First-principles data

We ran rev-vdW-DF2 on SiCl2 adsorbed on the (110) facet of tetragonal-phase MoSi2 terminated by molybdenum and silicon and found that its shortest bond from adsorbate Cl to surface Mo is 2.65 Å, its shortest bond from adsorbate Si to surface Si is 2.28 Å, its shortest bond from adsorbate Si to surface Mo is 2.93 Å and its longest Cl-Si bond length within the adsorbate is 2.22 Å.